Computed values

Formula	Symmetry	System	Method	Remark	Result	expt.
BaSrMg2Bi4	I4mm	Pb on the Bi site (Pb_Bi) (site 2 of 3), 1-in-20 replacement	r²SCAN	-	lattice constant a 4.667 Å; lattice constant c 24.60 Å; mean distance from the doped site to its 4 nearest neighbours 2.946 Å; change in volume per atom -0.079 %	-
Nb3Mo4	R-3	W on the Nb site (W_Nb), 1-in-12 replacement	PET-OMat-S (machine-learned potential)	-	substitution energy 0.01 eV	-
K2NaNbSe4	I-42m	-	LDA	-	computed smallest direct gap 1.488 eV	-
ZnHg3Ge2Te8	C2	-	optB88-vdW	doubtful: it includes the strain energy of another functional's geometry	energy of formation -0.09 eV per atom	-
ScHfRhZn	P4mm	-	PET-OMat-S (machine-learned potential)	without LO-TO splitting	top optical phonon 231 cm⁻¹	-
NaBTiO4	I-4	Cd on the B site (Cd_B), 1-in-5 replacement	PET-OMat-S (machine-learned potential)	-	substitution energy 5.22 eV	-
BaYB12	Fm-3m	neutral B monovacancy (V_B), 56-atom host supercell, chemical potentials taken from the elemental phases	MS0	doubtful: it includes the strain energy of another functional's geometry	defect formation energy 3.98 eV	-
LiPdH	P4/mmm	neutral Li monovacancy (V_Li), 48-site supercell	HISS	-	density of states within about 0.4 eV of the Fermi level 0.102 states/eV per atom	-
Heusler TiCo2Al(110) slab	Fm-3m	film 4.1 angstroms in thickness	LDA	doubtful: it includes the strain energy of another functional's geometry	surface energy 2.44 J/m²	-
Ca2CoCuO4	Cmmm	-	r²SCAN	doubtful	largest spin moment on one atom 2.415 μB; density of states within about 0.4 eV of the Fermi level 0.429 states/eV per atom; spin polarisation near the Fermi level -37.39 %	-
Ga6Al2N5P3	Cm	neutral Ga interstitial (Ga_i), 32-site supercell	r²SCAN	-	density of states within about 0.4 eV of the Fermi level 0.126 states/eV per atom	-
CaMn2NP	Cmcm	-	PBEsol+DMFT	-	largest lasting moment of a d shell in the paramagnet 2.226 μB; largest instantaneous moment of a d shell 2.844 μB	-
SrCaAuN	Cmcm	-	r²SCAN	-	energy of formation -0.87 eV per atom	-
Sc3RuAl3Sn2	P-62m	(10-10) surface, 18.0 Å film	GGA-PBEsol	-	density of states within about 0.2 eV of the Fermi level 0.474 states/eV per atom	-
Rh4P4Se3S	R3	-	r²SCAN	-	hole mass (harmonic mean over directions) 0.385 m_e; median energy of the optical transitions 3.414 eV; energy of mixing from RhPSe and RhPS in the P213 structure 10.34 meV/atom	-
orthorhombic nickel germanide(100) slab	-	film 10.6 angstroms in thickness	PET-OMat-S (machine-learned potential)	-	surface energy 1.63 J/m²	-
Zr2TiSnO8	Pmma	-	HSE	-	computed band gap 3.63 eV	-
Hg2ZnSTe2	Cm	neutral S monovacancy (V_S) (next to 1 Hg and 3 Zn), 36-site supercell	r²SCAN	-	computed gap between filled and empty levels 0.159 eV	-
Nb2V3Al	R-3m	neutral Nb on the Al site (Nb_Al), 24-atom host supercell, chemical potentials taken from the elemental phases	r2SCAN+rVV10	doubtful: it includes the strain energy of another functional's geometry	defect formation energy 1.21 eV	-
TiPtCu4	F-43m	-	PET-MAD-S 1.6 (machine-learned potential)	-	bulk modulus 159 GPa	-
U2O2Te	I4/mmm	-	vdW-DF2	doubtful: it includes the strain energy of another functional's geometry	energy of formation -2.55 eV per atom	-
B3N2P(100) slab	I-4m2	film 8.3 angstroms in thickness	rev-vdW-DF2	-	ionization potential 4.82 eV	-
In2BiO5(100) slab	C2/c	film 10.3 angstroms in thickness	GGA-PBEsol	doubtful: the cell's symmetry or starting geometry may have kept it from a lower structure	density of states within about 0.2 eV of the Fermi level 0.352 states/eV per atom	-
Sr2Pt4Si3(100) slab	I-4m2	film 4.1 angstroms in thickness	WC	-	work function 3.31 eV	-
MnCoSe2	P-4m2	-	r2SCAN+rVV10	-	net moment 1.42 μB per atom	-
Mg5Cu(10-10) slab	P-62m	film 9.2 angstroms in thickness	r²SCAN	-	work function 3.52 eV	-
Zn3SSeTe	Imm2	-	GGA-PBEsol	-	volume 22.9 Å³ per atom	-
LaScBi2O6	R3	N on the O site (N_O) (site 2 of 2), 1-in-24 replacement	BLYP	-	net spin moment of the cell 1 μB; largest spin moment on one atom 0.633 μB	-
Mg6STe4Se	C2	-	PET-OMat-S (machine-learned potential)	-	volume 24.3 Å³ per atom	-
Ca2Pt3ZnSi4	C222	Sb substituting for Si (site 1 of 3), 1 in 12	r²SCAN	-	density of states within about 0.4 eV of the Fermi level 0.363 states/eV per atom	-
ZrCoSi	P2_1/m	-	r2SCAN+rVV10	doubtful: the average over energy may be far from the value at the Fermi level itself, and can even change the other way	density of states within about 0.4 eV of the Fermi level 0.645 states/eV per atom	-
ThSi2-type yttrium disilicide(110) slab	I4_1/amd	film 13.8 angstroms in thickness	r2SCAN+SOC	-	work function 3.92 eV	YSi2 (phase not stated): work function 3.2 eV (thermionic emission)